Simulation summary

amorphous-phase In₂O₃, H atom (neighbours In at 1.86 Å (which has 5 O), In at 1.93 Å (5 O); nearest O at 2.47 and 2.51 Å) at an O vacancy holding one H (charge 0; as H on metal; the missing O was bonded to 3 In; nearest metals In at 1.6 Å, In at 2.1 Å, In at 2.4 Å, In at 3.1 Å and In at 3.8 Å) by HSE06 on r2SCAN geometries (remark: not checked against measurements; a learned potential made the glass; this form is never the stable one in HSE06) → isotropic part of the ¹H hyperfine tensor 10.1 MHz, principal ¹H hyperfine coupling constant of least magnitude 9.1 MHz, A_mid(¹H) (hyperfine principal value of intermediate magnitude) 9.4 MHz, ¹H hyperfine interaction along the principal axis of strongest coupling 12.0 MHz
FE Hf₀.₅Zr₀.₅O₂(111) (Pca2_1) between N-terminated VN(111) plates with no voltage across them, 6 cation layers, ordered alloy, rock-salt VN strained to match the film, abrupt interfaces, single domain, polarization referenced to cubic fluorite by r2SCAN+rVV10 (remark: not checked against measurements) → min. principal electrode strain for lattice matching to the film (tensile > 0) -6.9 %, maximum in-plane principal strain applied to the electrode to match the film (positive for tension) -4.4 %
gas-phase dissociative ionization e⁻ + WCl5(OEt) → WCl4(OEt)⁺ + Cl + 2 e⁻ by PBE0-D3(BJ)//ωB97X-D3(BJ) (remark: not checked against measurements) → thermodynamic energy threshold E_thr at 0 K 10.21 eV
substitutional nitrogen impurity (N_O) in amorphous In-Ga-Zn-O of composition In:Ga:Zn = 5:1:3, original site bonds O–Ga 1.79 Å, O–Zn 1.88 Å, O–In 2.10 Å, EF = E_CBM, chemical potentials from ½N₂ and ½O₂ by HSE06 hybrid DFT (remark: a learned potential made the glass; not checked against measurements, and a related check on crystals missed; one site in one model) → defect formation energy E^f[X^q] for q = +1 4.74 eV, defect formation energy E^f[X^q] for q = -1 4.87 eV
CH₂C(a) → CH₂(a) + C(a), Al₃Sc(111), Al/Sc termination by harmonic transition-state theory on rev-vdW-DF2 (remark: this method missed its lab check on barriers; an adsorbed atom has sunk below the surface) → log₁₀(k_−1/s⁻¹), reverse step, per site with θ = 1 for each reacting adsorbate, T = 300 °C -6.2
the aqueous oxidation of the In-N bond of InCl2(H2O)-NH2 (a cluster model of InN) by H2O2, 3 further explicit waters, etchant at 1 mol/L, multistep oxidation by PBE0-D3(BJ)/SMD//B3LYP-D4 (remark: this method missed its lab check; no saddle was found, so a constrained structure stands in for it; includes the metal's uptake of water; the metal may hold too few waters) → Gibbs free energy change at 25 °C from the separated reactants to transition state 1 (In-O bond-forming step) 44.8 kJ mol⁻¹
quartz (SiO₂) [P3₂21], Fe on the Si site, charge -1, spin 5/2, about C2 symmetry, nucleus: Si with 4 O at 1.58 to 1.63 Å, 3.14 Å from the atom with the most spin, mean of 2 alike by r2SCAN on HSE06 geometries → Voronoi spin population of the atom 0.015 electrons
FeAl [Pm-3m], (110) surface, 16.1 Å slab, relaxed in the 1×1 cell, cut between atomic planes 2.01 Å apart, with Fe and Al outermost on both sides, for the outermost Al atom by r2SCAN meta-GGA (remark: a lower, probably false magnetic state was set aside) → outward displacement from the ideal bulk position 0.34 angstrom, in-plane displacement from the bulk position 2.46 angstrom, q_Bader 1.22 e, shortest Al-Fe interatomic distance 2.504 angstrom
dissociation step MoO(HCl)(NH₂)(ad) → MoO(NH₂)(ad) + HCl(ad) on β-Mo₂N(001) with mixed Mo/N termination by harmonic transition-state theory on rev-vdW-DF2 (remark: this method missed its lab check on barriers; only an estimate, as no saddle converged) → log₁₀(k_−1/s⁻¹), reverse step, per site with θ = 1 for each reacting adsorbate, T = 300 °C 4.9
the reaction 2 Rh(acac)(CO)2(g) + 9 AlH(CH3)2(g) → Rh2Al9(s) + 2 CH3CCC(CH3)O(g) + 8 C2H2(g) + 6 CO(g) + 49/2 H2(g), acac: acetylacetonate by optB88-vdW//rev-vdW-DF2 (remark: this method missed its lab check, putting depositions too far uphill) → electronic contribution to the reaction energy 26.95 eV, Gibbs reaction energy at 200 °C, all gases at 1 bar each 6.67 eV, Gibbs reaction energy at 300 °C, all gases at 1 bar each 3.27 eV, Gibbs reaction energy at 400 °C, all gases at 1 bar each -0.15 eV
polar o-phase ZrO₂ with Si on 6.25% of cation sites, the dopants occupying neighbouring cation planes one after another, perpendicular to the Pca2_1 c axis, supercell of Zr₃₀Si₂O₆₄, σij = 0 for all components by DFT (PBEsol) (remark: not checked against measurements) → polycrystalline bulk modulus in the Hill approximation 176 GPa, shear modulus (Voigt–Reuss–Hill average) 81 GPa
Co(C2H4)Cl adsorbed on Al/Co-terminated CoAl(110) by optB88-vdW//rev-vdW-DF2 (remark: the same calculation in rev-vdW-DF2 missed its lab check) → formation energy referenced to solid Co and gas-phase CH₄, HCl and H₂ 0.81 eV
gaseous Ge(SH), name: (sulfanyl)germanium by CCSD(T)//ωB97X-D3(BJ) (remark: not checked against measurements) → vertical ionization potential 7.40 eV, adiabatic ionisation energy 7.34 eV, VEA 0.83 eV, electron affinity (adiabatic) 1.00 eV, anion vertical electron detachment energy (VEDE) 1.13 eV
gaseous HfCl(OMe)2, name: chlorodimethoxohafnium by ωB97M-V without VV10//ωB97X-D3(BJ) (remark: not checked against measurements) → static isotropic electronic polarizability α_iso 14.8 Å3
unmodified tungsten (110), ordered monolayer of the phosphonic acid C8H19O3P (R-PO(OH)2 → RPO3H* + ½ H2, R = octyl), grafting density 4.72 molecules/nm², 1 per simulation cell by r2SCAN+rVV10 on rev-vdW-DF2 geometries (remark: not checked against measurements) → energy change per molecule on reaction of the gas with the uncoated surface (negative if energy is released) -3.68 eV, work function Φ of the uncoated substrate 5.02 eV
amorphous In-Ga-Zn-O (In:Ga:Zn = 1:3:6), Zn atom (neighbours O at 1.84, 1.91 and 1.95 Å; nearest metal Zn at 2.90 Å; 2.45 Å from the defect) at an O vacancy (charge +2; the missing O was bonded to 1 In, 1 Ga and 1 Zn; nearest metals Ga at 2.3 Å, Zn at 2.4 Å, In at 2.5 Å, Ga at 2.7 Å and Zn at 3.2 Å) by LAK on r2SCAN geometries (remark: such values missed their lab check; a learned potential made the glass) → ⁶⁷Zn quadrupole coupling C_Q (eQV_zz/h) 48.3 MHz, EFG tensor asymmetry 0.59
amorphous InGaZnO₄ generated with a cooling rate of 270 K/ps, O atom (bonded to 3 In; 1.56 Å from the defect) at interstitial H (charge +1; as a hydroxyl; nearest metals Zn at 2.4 Å, In at 2.6 Å, Ga at 2.6 Å, In at 2.8 Å and In at 2.9 Å) by r2SCAN meta-GGA (remark: not checked against measurements; a learned potential made the glass; without the cell's charged background, about 0.2 eV higher per unit of positive charge; with the core hole its sign may differ) → O 1s XPS binding energy shift (initial-state approximation) referenced to the mean of all O sites in the defect-free film -0.08 eV, initial-state O 1s core-level binding energy shift relative to the same atom in the defect-free structure 0.52 eV
the reaction Ti(N(CH3)2)2Cp(NH)* → Ti(HN(CH3)2)(N(CH3)2)CpN* on N/Ti-terminated TiN(100) by rev-vdW-DF2 (remark: a much lower path may exist) → length of the breaking N-H bond in the transition state 1.29 angstrom, N···H distance in the TS geometry (bond making) 1.41 angstrom, abs(ν_imag) at the TS, rigid slab 1321 cm-1, total net Bader charge of the adsorbed species in the TS geometry -0.59 e, zero-point energy correction to the forward activation energy -0.10 eV
O vacancy in amorphous Ga–Zn–O with a cation ratio Ga:Zn of 5:1, structure 6, 174 atoms per cell by r2SCAN meta-GGA (remark: a learned potential made the glass; not checked against measurements) → long-range Em from the lowest-energy site in the +2 charge state 1.84 eV
MoO₂Cl₂ on fluorinated r-SnO₂(110) with terminal and bridging F densities of 4.7 and 4.7 nm⁻², coverage 0.78 per nm², reacted: MoO2FCl2 (with F from the surface, on F and Sn) by RPBE-D3//r2SCAN+rVV10 (remark: not checked against measurements; depends on the slab's thickness; other products may be lower) → ΔE_ads, reactive, from the gas phase (exothermic < 0) -0.36 eV
Rh(111) (clean surface), surface Rh atom (bonded to 9 Rh, and to S of the adsorbate; 0.1 Å above the adsorbate-free surface's top heavy atom; one of 2 alike) beside intact adsorbed BuSH, surface coverage 1.01 nm⁻² by r2SCAN on r2SCAN+rVV10 geometries (remark: at best metastable, as a reacted form is lower) → Bader effective charge of rhodium in the ground state -0.01 e, net Bader charge of the core-ionized rhodium atom, core-hole charge included -0.11 e
amorphous indium zinc oxide with an atomic In:Zn ratio of 1:1, O atom (of a hydroxyl; neighbours Zn at 2.04 Å (which has 4 O), Zn at 2.05 Å (4 O), In at 2.24 Å (6 O); H at 0.970 Å; 0.97 Å from the defect) at interstitial H (charge +1; as a hydroxyl; nearest metals Zn at 2.5 Å, Zn at 2.5 Å, In at 2.8 Å, In at 2.9 Å and In at 3.1 Å) by LAK on r2SCAN geometries (remark: such values missed their lab check; a learned potential made the glass) → C_Q(¹⁷O) -7.21 MHz, EFG tensor asymmetry 0.26
Ba-doped tetragonal (P42/nmc) ZrO₂ with Ba on 6.25% of cation sites and compensating vacancies on 3.12% of O sites, epitaxial constraint: polar phase (001), biaxial strain 0%, orientation of lowest energy for this phase, 1 SQS, Zr₃₀Ba₂O₆₂ by r2SCAN meta-GGA (remark: not checked against measurements; the tetragonal cell is distorted, and is tetragonal only on average) → pseudocubic lattice parameter, shortest axis 5.072 angstrom, length of the middle pseudocubic axis 5.197 angstrom, longest pseudocubic lattice parameter 5.331 angstrom
Hf₀.₅Zr₀.₅O₂:Al (12.5 cat%) in the monoclinic P21/c phase with compensating V_O on 3.12% of sites, epitaxial constraint: polar phase (111), biaxial strain -2%, orientation of lowest energy for this phase, 1 SQS, Hf₁₄Zr₁₄Al₄O₆₂ by r2SCAN+rVV10 (remark: not checked against measurements; the monoclinic phase is strongly distorted) → pseudocubic lattice parameter, shortest axis 5.039 angstrom, length of the middle pseudocubic axis 5.098 angstrom, longest pseudocubic lattice parameter 5.279 angstrom